DFT results

DFT (r2SCAN) predicts that an O atom (bonded to 4 In; 3.14 Å from the defect) at an O vacancy (charge 0; the missing O was bonded to 1 In and 2 Ga; nearest metals In at 1.5 Å, Ga at 1.6 Å, Ga at 2.4 Å, Zn at 2.7 Å and In at 3.4 Å) in a-In–Ga–Zn–O with cation ratio In:Ga:Zn = 3:1:1 (remark: such values missed their lab check; a learned potential made the glass) has a quadrupole coupling C_Q of ¹⁷O of 1.41 MHz and a field-gradient asymmetry η of 0.80.